{"formula": "BaAg₂Sn₃ intermetallic", "sg": "P6/mmm, #191", "xc": "PBEsol+SOC", "density of states within about 0.2 eV of the Fermi energy [states/eV per atom]": 0.432}
{"formula": "SnSiGe2", "sg": "P3m1", "case": "at 1.5 GPa", "xc": "HSE12s", "density of states within about 0.2 eV of the Fermi energy [states/eV per atom]": 0.015}